Simulation summary

1. amorphous InGaZnO4, O atom (bonded to 3 Ga; 3.14 Å from the defect) at interstitial H (charge +1; as a hydroxyl; nearest metals Ga at 2.5 Å, Zn at 2.5 Å, Zn at 2.5 Å, Zn at 2.6 Å and Ga at 3.0 Å): r2SCAN (remark: such values missed their lab check; a learned potential made the glass) quadrupole coupling C_Q of ¹⁷O 5.66 MHz, field-gradient asymmetry η 0.36